Within DFT (PBEsol), tetragonal NbO2 in P-4, no. 81 is found to have a magnetic moment of 0.00 μB/atom.
tetragonal HoOBr in P4/nmm, no. 129 was studied in r2SCAN+rVV10, where its bulk modulus equals 43 GPa.